DFT results

ωB97M-V/SMD//B3LYP-D4 gives the aqueous cleavage of the Si-As bond of SiH2(OH)-AsH2 (a cluster model of arsenic-doped silicon) by water (helped by NH3) (with 3 extra explicit water molecules and 1 M etchant, via an associative route) (remark: this method missed its lab check) a ΔG_RC relative to isolated reactants (T = 25 °C) of 20.0 kJ mol⁻¹, a ΔG_TS1 referenced to the separate reactants (Si–O bond making and H transfer, T = 25 °C) of 52.9 kJ mol⁻¹, a Gibbs free energy of the first intermediate (adduct) relative to the separated reactants at 25 °C of 36.2 kJ mol⁻¹, a free energy of the second transition state (Si–As bond breaking) relative to the isolated reactants at 25 °C of 37.5 kJ mol⁻¹, a Gibbs energy of the 2nd intermediate with respect to the infinitely separated reactants at 25 °C (bond ruptured, new group attached to the centre) of 5.9 kJ mol⁻¹ and a free energy of the third activated complex (H transfer) relative to the sum of the individual reactant free energies at 25 °C of 22.1 kJ mol⁻¹.